DFT results

Calculations on AcFrS2 in R-3m with r2SCAN+rVV10 yield a formation energy of -2.15 eV atom⁻¹. Calculations on Au3NiZn6 in P21/m with r2SCAN meta-GGA yield a formation energy of -0.18 eV atom⁻¹. With r2SCAN+U, we obtain for CoO3Sc perovskite a formation energy of -2.54 eV atom⁻¹. With r2SCAN meta-GGA, we obtain for CuF7Na3 in Cm a formation energy of -2.23 eV atom⁻¹. With r2SCAN meta-GGA, we obtain for Cr4GeS8 in F-43m a formation energy of -0.88 eV atom⁻¹. Calculations on NiPd2Zn9 in P-1 with r2SCAN meta-GGA yield a formation energy of -0.23 eV atom⁻¹. Calculations on BiP2S3Sc6 in C2/m with r2SCAN meta-GGA yield a formation energy of -1.74 eV atom⁻¹. With r2SCAN+U, we obtain for MnPaGe2O8 in I-4m2 a formation energy of -2.37 eV atom⁻¹.